First-principles data

Within MACE-MPA-0 (machine-learned potential), Ba2OsAlS6 (space group Fm-3m) is found to have a shear modulus (Hill average) of 18.35 GPa, a Young's modulus (Hill average) of 50.77 GPa, an elastic constant C11 of 107.6 GPa, an elastic constant C12 of 55.27 GPa, an elastic constant C44 of 14.42 GPa and a Poisson's ratio (Hill average) of 0.384. Rb2HgCrF6 (space group No. 225) was studied in SevenNet-l3i5 (machine-learned potential), where its shear modulus (Hill average) equals 9.36 GPa, its Young's modulus (Hill average) equals 25.83 GPa, its elastic constant C11 equals 73.54 GPa, its elastic constant C12 equals 16.92 GPa and its elastic constant C44 equals 3.46 GPa.